Calculated properties

Within rVV10, triclinic BiSb3P4Se4 (space group P1) is found to have a formation energy per atom of 0.01 eV atom⁻¹.

Within GGA-PBEsol, InGaBAlSb4 (space group Pm) is found to have a formation energy per atom of 0.16 eV atom⁻¹.

hexagonal ScSeH (space group P-6m2) was studied in PET-OMat-S (machine-learned potential), where its formation energy per atom equals -1.24 eV atom⁻¹.

MgTa2O6 (space group Imm2) was studied in GGA-PBEsol, where its formation energy per atom equals -2.86 eV atom⁻¹.

Within HSE06 hybrid DFT, trigonal Mo2TiCN2 (space group P3m1) is found to have a formation energy per atom of -0.64 eV atom⁻¹.

Within GGA-PBEsol, In4Ga2As3Sb3 (space group P3m1) is found to have a formation energy per atom of -0.09 eV atom⁻¹.

tetragonal ordered In0.8Ga0.2As0.8Sb0.2 (space group I-4m2) was studied in GGA-PBEsol, where its formation energy per atom equals -0.16 eV atom⁻¹.

Within HSE06 hybrid DFT, monoclinic ordered In0.2Ga0.4Al0.4P0.6Sb0.4 (space group Cm) is found to have a formation energy per atom of -0.39 eV atom⁻¹.